First-principles data

## CsPbBr3 (I4/mcm)
GGA-PBE results
lattice constant a: 8.325 Å
lattice constant c: 12.15 Å
density: 4.574 g/cm³
mean distance to the nearest neighbour: 3.178 Å
mean distance from Pb to its 6 nearest neighbours: 3.032 Å
experimental value: CsPbBr3 (orthorhombic, Pnma): density 4.86 g/cm³

## C15 HfZn2, neutral B_i defect, supercell size: 24 atoms
GGA-PBEsol results
density of states within about 0.4 eV of the Fermi level: 0.742 states/eV per atom

## Li2SbNbO6 (R-3), neutral V_Li defect, supercell size: 40 atoms
r²SCAN results
net spin moment of the cell: 1 μB
largest spin moment on one atom: 0.113 μB

## CaZn2Sb2 (P-3m1), Ag_Ca defect, 1 in every 6 substituted
PET-OMAD-S (machine-learned potential) results
substitution energy: 3.09 eV

## Sn2GeSe6 (C2/m), sheet, 3 layers
HSE results
calculated smallest direct gap: 0.933 eV

## TlGaSeTe (R3m), Bi_Te defect, 1 in every 7 substituted
PBEsol+D3 results
remark: doubtful: it includes the strain energy of another functional's geometry
substitution energy: 0.82 eV

## WNbSe2Te2 (P3m1), neutral W_Nb defect, 24-atom supercell, referenced to the pure elements
r2SCAN+rVV10 results
remark: doubtful: it includes the strain energy of another functional's geometry
formation energy: 1.02 eV

## CuPt-type GaAs0.5Sb0.5, neutral V_Sb defect, supercell size: 28 atoms
GGA-PBE results
density of states within about 0.4 eV of the Fermi level: 0.143 states/eV per atom